Calculated properties

PBEsol gives Ta3W3Mo2 (space group Immm) (-2.4% uniaxial strain along [001]) a density of states within about 0.2 eV of the Fermi level of 0.470 states/eV per atom, an energy relative to the unstrained cell of 8.922 meV/atom and a uniaxial stress, positive in tension of -7.340 GPa.
rVV10 predicts that HfVSeTe3 (space group Pm) has a net magnetic moment of 0.22 μB/atom.
optB88-vdW predicts that Ta2MoO8 (space group Cmm2) (at 10 GPa) has a mean electron effective mass of 0.58 m_e.
r2SCAN gives CaYLi2Sn2 (space group P-3m1) a formation energy of -0.69 eV/atom.
DD-r2SCANH predicts that YGaI2Cl2 (space group P-1) (-2% biaxial strain in the (001) plane) has a calculated smallest direct gap of 3.263 eV.
PBEsol predicts that Pd6Cu2Zn (space group Fmmm) has a lowest optical phonon at the zone centre (negative if imaginary) of 108.8 cm⁻¹.
PBEsol gives ordered W0.5Mo0.5O3 (space group P4/mmm) (at 7.5 GPa) a density of states within about 0.2 eV of the Fermi level of 0.167 states/eV per atom.
PET-OMat-S (machine-learned potential) gives Zr6AgZn (space group Pm-3) (remark: without LO-TO splitting) a highest zone-center phonon frequency of 226 cm-1.
MACE-MPA-0 (machine-learned potential) predicts that MgGaF5 (space group C2/c) has a lowest optical phonon at the zone centre (negative if imaginary) of -69.23 cm⁻¹.
MACE-MPA-0 (machine-learned potential) gives KTlInTiCl6 (space group R3) (+1% biaxial strain in the (11-20) plane) an energy relative to the unstrained cell of 0.410 meV/atom and a mean in-plane stress, positive in tension of 0.208 GPa.
LAK predicts that Zr4ZnC2Bi (space group P-6m2) has a volume of 18.6 Å³/atom.
r2SCAN predicts that MgBeSi2As4 (space group I-4) has a formation energy of -0.32 eV/atom.
PET-OMat-S (machine-learned potential) gives Ba2SrIn2As4 (space group C2/m) a lowest optical phonon at the zone centre (negative if imaginary) of 46.68 cm⁻¹.
r2SCAN gives BaTiAs2O8 (space group P-3) (+1.5% biaxial strain in the (0001) plane) an energy relative to the unstrained cell of 1.132 meV/atom and a mean in-plane stress, positive in tension of 1.031 GPa.
PBEsol predicts that Pd6AlSb (space group Amm2) (remark: doubtful: it relaxed to a cell whose proportions differ from the given one's by over 8%) has a formation energy of -0.54 eV/atom.
PET-OMat-S (machine-learned potential) gives FeAg2Cu3Sn6 (space group P3m1) an elastic constant C44 of 30.58 GPa, a Poisson's ratio (Hill average) of 0.369, a longitudinal speed of sound in a polycrystal of 3.362 km/s, a transverse speed of sound in a polycrystal of 1.533 km/s and an elastic Debye temperature of 187.2 K.